DFT results

Formula	Case	Theory	Peak retarding force on the recoiling oxygen atom [eV/Å]	Outward normal displacement of O at peak force [Å]	Trajectory angle to the surface normal upon detachment of the oxygen [°]	Surface-parallel component of the O kinetic energy at escape [eV]	Slab kinetic energy at the moment of O escape [eV]	Largest slab-atom displacement at the moment the ejected O comes clear [Å]
fluorinated monoclinic HfO2(001), with 7.6 bridging F per nm²	recoil ejection of O from the surface, kick 25° from the outward normal at a random open azimuth to the O atom, which has 2 O-Hf bonds to the surface and lies 0.21 Å below the highest atom, 1.06 nm² cell at 0 K, one trajectory after a recoil of 13.11 eV	r2SCAN molecular dynamics	6.40	0.88	61	2.15	0.40	0.23
bixbyite-structure In2O3(111) carrying 3.4 bridging F per square nanometre after fluorination	recoil ejection of O from the surface, single trajectory, O bonded to 3 In atoms of the slab and 0.63 Å lower than the highest atom, given 6.958 eV of kinetic energy along the outward normal, 1.78 nm² supercell, T = 0 K	r2SCAN molecular dynamics	4.62	1.07	30	0.11	0.46	0.36